Simulation summary

An O atom (bonded to 3 In and 1 Ga; 3.43 Å from the defect) at interstitial H (charge +1; as a hydroxyl; nearest metals Zn at 2.4 Å, Zn at 2.5 Å, Zn at 2.6 Å, Ga at 2.6 Å and In at 2.6 Å) in melt-quenched amorphous InGaZnO4 (quench rate 270 K/ps) was studied in LAK on r2SCAN geometries (remark: such values missed their lab check; a learned potential made the glass), where its quadrupole coupling C_Q of ¹⁷O equals 1.46 MHz.